First-principles data

At the r2SCAN+U level, NiNb2O6 (#1) shows a Curie point Tc of 17 K, a MFA critical temperature Tc of 34 K, a paramagnetic Curie temperature θp of -27 K and a spin wave (SW) bandwidth WSW of 11 meV.
According to r2SCAN meta-GGA, LaPtZn4 (#51) has a DOS at the Fermi level of 0.53 per eV per atom.